Calculations on NbRuSb half-Heusler with HSE06 yield a computed band gap of 1.01 eV.
With r2SCAN, we obtain for ordered Hg0.6Zn0.4BeTe2 (I-4) a computed band gap of 1.68 eV.
With r2SCAN+rVV10, we obtain for graţianite (Bi2MnS4) a computed band gap of 1.23 eV.
With HSE06, we obtain for ordered BiHf15.5Ti5.5O44 (P1) a computed band gap of 2.10 eV.
Calculations on ordered RbFeSn0.5Si2.5O8 (P1) with r2SCAN+U yield a computed band gap of 3.42 eV.
With HSE06, we obtain for SrSnAs2 (C2/c) a computed band gap of 1.21 eV.
With HSE06, we obtain for TlGa3(BO3)4 (R-3c) a computed band gap of 4.57 eV.
With HSE06, we obtain for CsZnAmSe2S (Cmcm) a computed band gap of 1.17 eV.